hexagonal Gd2O3, -0.5% (0001) biaxial strain by LDA (VWN) → magnetic moment per atom 2.80 μ_B/atom
ordered Ga0.2Al0.8Sb (No. 160) by PBE → ΔEf -0.19 eV atom⁻¹
Mg3CdSTe3 (No. 25) by HSE03 → calculated band gap Eg 1.98 eV
intermetallic GaTa (No. 65) by MACE-MPA-0 (machine-learned potential) → lowest zone-center optical phonon frequency (negative if imaginary) 61.51 cm⁻¹
intermetallic Fe2Co3Pt3 (No. 115) by SevenNet-0 (machine-learned potential) (remark: without LO-TO splitting) → highest optical phonon frequency at Γ 188 cm⁻¹
FeCoSi (iron cobalt silicide) (No. 164), +2.4% (0001) biaxial strain by PBE → volume 11.3 Å³ per atom
Ge2SiN4 (No. 74) by PBEsol → lattice parameter along the a axis 5.687 Å, b lattice parameter 5.715 Å, lattice parameter c 8.070 Å, calculated density 5.808 g/cm^3, nearest-neighbor distance averaged over all atoms 1.895 Å
Bi2O2Se (I4/mmm), -1.5% uniaxial strain along [001] by mBJ → calculated direct band gap 1.960 eV
ScLuAl2O6 (scandium lutetium aluminum oxide) (No. 164) by PBE → calculated density 5.623 g/cm^3, nearest-neighbor distance averaged over all atoms 1.932 Å, lattice parameter along the a axis 3.304 Å, lattice parameter c 11.56 Å, average Sc-site bond length (6 nearest neighbors) 2.148 Å
ordered InP0.5As0.5 (No. 156), -1.5% uniaxial strain parallel to [0001] by LDA (remark: without LO-TO splitting) → highest optical phonon frequency at Γ 317 cm⁻¹
KNaZn2F6 (potassium sodium zinc fluoride) (No. 225), -1.5% uniaxial strain parallel to [001] by PBE → calculated band gap Eg 3.39 eV
BaSeO4 (No. 216) by PBE0@PBE → calculated direct band gap 6.120 eV
Pb2ZrTiO6 (lead zirconium titanium oxide) (No. 25), +2.4% (010) biaxial strain by PBE → volume 14.8 Å³ per atom
Ba3SnO4 (barium tin oxide), two-dimensional (2D) nanosheet, +2% uniaxial strain along the shortest lattice vector by HSE06@PBE → calculated direct band gap 1.653 eV
CuS (copper sulfide) (No. 131) by LDA → ΔEf -0.26 eV atom⁻¹; vs measured: CuS (covellite, P63/mmc): formation enthalpy -54.6 kJ/mol (298.15 K)
intermetallic Sn3Al (No. 123) by PBE (remark: doubtful: the cell's symmetry or starting geometry may have kept it from a lower structure) → density of states within about 0.2 eV of the Fermi energy 0.530 states/eV per atom, average Fermi velocity 10.57 10⁵ m/s